First-principles data

vdW-DF3-opt2 gives AgNCO (No. 11) (under 1.5 GPa pressure) a calculated electronic band gap of 3.0 eV.
DFT-PBEsol gives Ca2SnO4 (No. 55) (remark: doubtful) a hole effective mass (harmonic mean over directions) of 1.927 mₑ.
BEEF-vdW predicts that SrCaSe4 (No. 65) (remark: doubtful: it includes the strain energy of another functional's geometry) has an E − E(C2/m ordering) of -2.745 meV per atom.
DFT-r2SCAN gives ZnHfO3 (No. 161) a hole effective mass (harmonic mean over directions) of 2.881 mₑ.
DFT-HSE06 gives Ag2Zn3Al3 (R32) a wavenumber of the lowest-lying optical phonon at the Brillouin zone centre (negative if imaginary) of 59.50 cm-1.
DFT-r2SCAN predicts that Hf3Cu (No. 221) has a calculated electronic band gap of 0.0 eV.
DFT-HSE06 predicts that SrCaRh2O6 (C2/m) has a mean density of states in a window of roughly ±0.4 eV centred on E_F of 0.100 states/eV per atom, a degree of spin polarisation around E_F of -97.13 % and a maximum spin magnetic moment on a single atom of 0.576 μB.
PET-OMat-S (machine-learned potential) gives MoCo2 (No. 141) a B_0 of 223 GPa.
DFT-r2SCAN predicts that Pt2FePd (No. 44) has a magnetic moment per atom of 1.1 μB per atom.
DFT-r2SCAN gives Hf2Rh4NiPd (No. 65) a calculated electronic band gap of 0.0 eV.
MACE-MPA-0 (machine-learned potential) predicts that Hf2TaTiCr8 (No. 115) has a C44 of 74.68 GPa, a Voigt-Reuss-Hill Poisson ratio ν_VRH of 0.356, a longitudinal wave speed c_L in a polycrystal of 5.320 km s⁻¹, a transverse sound velocity v_t of the polycrystalline aggregate of 2.518 km s⁻¹ and a Debye temperature Θ_D from the average sound velocity of 346.3 K.
Stillinger-Weber (force field) predicts that HgZn4SSe4 (No. 160) (remark: without LO-TO splitting) has a highest Γ-point phonon frequency of 431 cm-1.